α-aluminum(III) oxide, O interstitial complexed with interstitial H (O<sub>i</sub>–H<sub>i</sub>), charge 0, spin 1/2, about C1 symmetry, nucleus: Al with 6 O at 1.80 to 2.24 Å, 1.8 Å from the atom with the most spin | DFT-HSE06 (remark: this charge is never the stable one; the isotropic part lacks core polarization) | smallest-magnitude principal value of the ²⁷Al hyperfine tensor -12.5 MHz | principal ²⁷Al hyperfine coupling of second-largest magnitude -16.1 MHz | aluminum-27 A-tensor principal value with the largest magnitude -16.3 MHz
w-aluminium nitride, vacancy on the N sublattice complexed with a C substitutional on N (V<sub>N</sub>–C<sub>N</sub>), charge +1, spin 1/2, about Cs symmetry, nucleus: Al with 3 N at 1.90 to 1.92 Å and 1 C at 1.99 Å, 5.98 Å from the atom with the most spin | DFT-HSE06 (remark: the isotropic part lacks core polarization) | smallest-magnitude principal value of the ²⁷Al hyperfine tensor 24.8 MHz | principal ²⁷Al hyperfine coupling of second-largest magnitude 24.9 MHz | aluminum-27 A-tensor principal value with the largest magnitude 36.2 MHz